Simulation summary

We ran HSE06 on C12H8Cl2N2Pb [C2/c] and found that its calculated energy band gap is 3.2 eV.
When TlCrPa2O8 [Cmmm] is calculated with HSE06, the calculated energy band gap is 3.0 eV.
We ran r²SCAN on Rh2HfGe [Cmcm] and found that its calculated energy band gap is 0.0 eV.
When Hf3PtAl3Ge2 [P-62m] is calculated with r²SCAN, the calculated energy band gap is 0.0 eV.
We ran HSE06 on LiSeBr4 [P-1] and found that its calculated energy band gap is 0.9 eV.
When ThAu2In [Fm-3m] is calculated with r²SCAN, the calculated energy band gap is 0.0 eV.
We ran HSE06 on Bi2OF4 [C2/c] and found that its calculated energy band gap is 5.7 eV.
When CuPO4 [Cc] is calculated with HSE06, the calculated energy band gap is 2.1 eV.
We ran HSE06 on Co2Ni8Ge [C2/m] and found that its calculated energy band gap is 0.0 eV.
When Zn2SnSe4 [P-42m] is calculated with HSE06, the calculated energy band gap is 1.3 eV.
We ran r²SCAN on LiPuSe2 [R-3m] and found that its calculated energy band gap is 0.2 eV.
We ran r²SCAN on PdSnS [P2_13] and found that its calculated energy band gap is 0.2 eV.
We ran HSE06 on Na2DyHoTe4 [P2/m] (remark: 4f levels left out) and found that its calculated energy band gap is 1.8 eV.
When KInS2 [C2/c] is calculated with r²SCAN+rVV10, the calculated energy band gap is 2.7 eV.
When MnFe2CoP2 [Pmc2_1] is calculated with r²SCAN, the calculated energy band gap is 0.0 eV.
When RbK2YCl6 [R3] is calculated with HSE06, the calculated energy band gap is 6.8 eV.
When Y2PtCuAl4 [Amm2] is calculated with r²SCAN, the calculated energy band gap is 0.0 eV.
When Cs3Y2(NH2)9 [R-3c] is calculated with HSE06, the calculated energy band gap is 4.2 eV.
When BaAcInS4 [P2_1/m] is calculated with r²SCAN+rVV10, the calculated energy band gap is 2.1 eV.
When C3H6K2N10O4 [P-1] is calculated with HSE06, the calculated energy band gap is 4.1 eV.
When Sr2TaN3 [Cmcm] is calculated with r²SCAN, the calculated energy band gap is 1.2 eV.
When InAs3 [R-3m] is calculated with HSE06, the calculated energy band gap is 0.0 eV.
When CoCr3Te8 [C2/m] is calculated with r²SCAN+rVV10, the calculated energy band gap is 0.0 eV.
When RbWAsO6 [P312] is calculated with HSE06, the calculated energy band gap is 3.4 eV.